DFT results

Crystal, Space group, Case, Method, Remark, Maximum zone-center phonon frequency (no LO-TO splitting) [1/cm], experiment
NbRu₅CuAl₅, I-4m2, -, SevenNet-l3i5 (machine-learned potential), without LO-TO splitting, 325, -
BaLi₄P₂, R-3m, -, PET-OMat-S (machine-learned potential), without LO-TO splitting, 416, -
HfIrPd, Cmcm, -, PBEsol, without LO-TO splitting, 251, -
SnO₂, P2₁/c, -, PBEsol, without LO-TO splitting, 800, "SnO2 (rutile, P42/mnm): highest zone-centre phonon 776 cm⁻¹ (B2g Raman)"
C₄H₅AsO₄S, P-1, -, r²SCAN+rVV10, without LO-TO splitting, 3174, -
Sb₄Se₂S₃, C2/c, -, PET-OMAD-S+D3(BJ) (machine-learned potential), without LO-TO splitting, 310, -
ZnCl₂, -, nanosheet, PBEsol+U, without LO-TO splitting, 279, -
Pd₅Ni₂Si₂Ge₂, P3m1, -, MACE-MPA-0 (machine-learned potential), without LO-TO splitting, 327, -
MnFe₂Cd, P4/mmm, -, r²SCAN, without LO-TO splitting, 249, -
MoAg, Pmma, -, EAM (force field), without LO-TO splitting, 187, -
CoFe₆, R-3m, -, MACE-MPA-0 (machine-learned potential), without LO-TO splitting, 186, -
Cd2Pb2SeTe3, Amm2, -, MACE-MPA-0 (machine-learned potential), without LO-TO splitting, 134, -
Zn₃Sn₃Se₅Te, C2/m, -, PET-OMAD-S (machine-learned potential), without LO-TO splitting, 168, -
ordered Hg₀.₂₅Zn₀.₇₅Se₀.₇₅Te₀.₂₅, R3m, -, PET-OMAD-S (machine-learned potential), without LO-TO splitting, 229, -
Pb₃Si₄C₃, R3m, -, PET-OMat-S (machine-learned potential), without LO-TO splitting, 1114, -
PbCd₂S₃, P3m1, -, MACE-MPA-0 (machine-learned potential), without LO-TO splitting, 273, -